Computed values

Formula & System & Theory & Remark & Result \\
\hline
α-quartz SiO2 & O vacancy paired with substitutional C on the Si site, charge +2, C1 symmetry, local vibrational mode: the highest of 2 found about its light atoms, mainly a stretch of O-C & RPBE at r2SCAN's lattice & its lab check passed, but had no case like this; further local modes may be missing & ω_harm 1485 cm^-1 \\
rhodium (211) surface with adsorbed CH2CHCHCH2 & simulation cell of 1.07 nm² in the surface plane & r2SCAN+rVV10//rev-vdW-DF2 & at best metastable in rev-vdW-DF2; a forced packing, past saturation; the slab's lower magnetic state isn't used & mean adsorption energy (per adsorbate, negative for favorable adsorption) at a surface density of 4.7 nm⁻² -1.73 eV \\
the gas-phase dissociation AlH2(OH) → AlH2 + OH & - & PBE0-D3(BJ)//ωB97X-D3(BJ) & not checked against measurements & ΔE_diss(0 K) 5.29 eV \\
gas-phase reaction Ru(cyclo[CHCHCHCHN])(EtCp) + Si(OH)(NH2)3 → Ru(OSi(NH2)3)(EtCp) + cyclo[CHCHCHCHNH] & second reactant: a molecular model of a silanol on nitride; surface modeled: silicon nitride & transition-state theory with Eckart tunneling on ωB97M-V//ωB97X-D3(BJ) & not checked against measurements; another of the model's groups binds in the highest saddle, which may lie too low; part of the path wasn't followed, so the barrier may be higher & log10 of the ratio of reaction rate to collision rate at 100 °C in the high-pressure limit -17.4; log10 of the ratio of reaction rate to collision rate at 200 °C in the high-pressure limit -15.2; log10 of the ratio of reaction rate to collision rate at 300 °C in the high-pressure limit -13.8; log10 of the ratio of reaction rate to collision rate at 400 °C in the high-pressure limit -12.8 \\
amorphous In-Ga-Zn oxide (In:Ga:Zn = 1:3:2) & O atom (bonded to 3 Ga; 3.29 Å from the defect) at interstitial H (charge -1; as a hydroxyl; nearest metals Ga at 2.5 Å, Zn at 2.5 Å, Ga at 2.6 Å, In at 3.0 Å and Zn at 3.4 Å) & r2SCAN meta-GGA & such values missed their lab check; a learned potential made the glass; metals trap two of the electrons, and in HSE06 such forms are almost never as stable as charge +1 & C_Q (e²qQ/h) of ¹⁷O 5.84 MHz; EFG tensor asymmetry 0.16 \\
beta-Si3N4 & N vacancy paired with substitutional Mg on the Si site, N site in a shell of 3 Si, mean radius 1.74 Å, charge states -2 and -3 with net moments of 1 μB and 0 μB respectively & DD-r2SCAN & the pair isn't bound at some charges & (3-/2-) CTL above the VBM 5.57 eV; (3-/2-) CTL below the CBM 1.38 eV \\
Ru(0001), with a quarter layer of O in hcp hollows (2×2) & W atom (in Cl3OW; bonded to O and 3 Cl, and to O and Ru of the surface) of reacted WOCl4 (split into Cl3OW (on O and Ru) and Cl (on Ru)), coverage 0.99 per nm² & r2SCAN+rVV10 & other products may be lower & tungsten–oxygen bond length 1.69 Å; shortest W–Cl bond length 2.30 Å; largest bonded W–Cl distance 2.46 Å; W–O(surf) bond length 2.27 Å; W–Ru(surf) bond length 2.49 Å; height relative to the topmost heavy atom of the surface before adsorption 1.3 Å \\
model native oxide of Cu: Cu2O(100), bridging OH coverage 5.6 per nm² & reaction AcOH → OAc* + H* (by O-H scission; AcOH = acetic acid), 1.43 nm² supercell, gas pressure 10 Pa & transition-state theory on HSE06-D3(BJ)//r2SCAN+rVV10 & r2SCAN+rVV10 missed its lab check on sticking probabilities; the product can fall back, so it assumes a further step that takes 1 s; with estimated vibrations & base-10 logarithm of the per-site net rate in s⁻¹ at 150 °C, assuming no competing reactions -8.2; base-10 logarithm of the per-site net rate in s⁻¹ at 250 °C, assuming no competing reactions -9.3; base-10 logarithm of the per-site net rate in s⁻¹ at 350 °C, assuming no competing reactions -10.0; base-10 logarithm of the per-site net rate in s⁻¹ at 450 °C, assuming no competing reactions -10.5 \\
MoF6 on p(2×1)-O/W(110), 0.5 ML O in threefold hollows & associative (non-dissociative) adsorption at 0.88 nm⁻² & r2SCAN+rVV10 & at best metastable, as a reacted form is lower in r2SCAN+rVV10 & distortion energy of the surface on adsorption 0.29 eV; adsorbate distortion energy 1.45 eV; interaction energy between the deformed adsorbate and the deformed surface -3.57 eV; non-local dispersion part of the adsorption energy -0.43 eV \\
the gas-phase reaction AlH3 → AlH2 + H & - & a collision-limit estimate on r2SCAN-D4//PBE0-D3(BJ) with Lindemann falloff & not checked against measurements & log10 of the upper-bound first-order rate constant (s⁻¹) at 300 °C under 100 Pa of N2 -18.9 \\
AlN(0001), with NH2 on three in four of the top Al atoms and NH3 on the rest & reaction N-H* + hexyne → N-(hexyne·H)* (hexyne = 3-hexyne), 1.00 nm² cell, gas at 10 Pa & transition-state theory on rev-vdW-DF2//r2SCAN+rVV10 & this method missed its lab check on sticking probabilities; a higher saddle may lie on the way; a lower path may exist; the polar slab has an unscreened field; the product can fall back, so it assumes a further step that takes 1 s & base-10 logarithm of the per-site net rate in s⁻¹ at 150 °C, assuming no competing reactions -17.6; base-10 logarithm of the per-site net rate in s⁻¹ at 250 °C, assuming no competing reactions -14.5; base-10 logarithm of the per-site net rate in s⁻¹ at 350 °C, assuming no competing reactions -12.8; base-10 logarithm of the per-site net rate in s⁻¹ at 450 °C, assuming no competing reactions -12.8 \\
amorphous InGaZnO_x (In/Ga/Zn molar ratio 2/1/2) & In atom (neighbours O at 2.02, 2.10, 2.20, 2.37 and 2.42 Å; nearest metal Zn at 3.15 Å; 2.07 Å from the defect) at an O vacancy (charge +2; the missing O was bonded to 2 In and 1 Zn; nearest metals In at 2.1 Å, In at 2.4 Å, Zn at 2.7 Å, Ga at 3.1 Å and Zn at 3.4 Å) & LAK on r2SCAN geometries & such values missed their lab check, which had only other elements; a learned potential made the glass & C_Q (e²qQ/h) of ¹¹⁵In -317 MHz; EFG tensor asymmetry 0.63 \\